Computed values

According to r²SCAN, ordered In0.25Ga0.25Al0.5Sb in P-42m (remark: doubtful) has an ε(0) of 14.0.

At the r²SCAN level, Sr$_3$Al$_2$As$_4$ in C2/c, #15 shows an ε(0) of 15.5.

In experiments on HfO2 (phase not stated), the static permittivity is 25 (gate dielectric). According to r²SCAN, OI-HfO$_2$ has an ε(0) of 20.7.

At the r2SCAN+D3(BJ)-ATM level, AgPN2 in I-42d shows an ε(0) of 11.0.

According to r²SCAN, Ba4SeTe3 in Pmmm (at 4.5 GPa) has an ε(0) of 10.8.

According to r²SCAN, CsHF in C2/m, #12 (at 1.5 GPa) has an ε(0) of 5.5.

According to r²SCAN, InSbO$_3$ in R3m, #160 has an ε(0) of 9.1.

In experiments on unstrained AlP (zincblende, F-43m), the static permittivity is 9.8. According to SG4, AlP in P4$_2$/mnm, #136 (biaxially strained by -1.5% in the (100) plane) has an ε(0) of 10.5.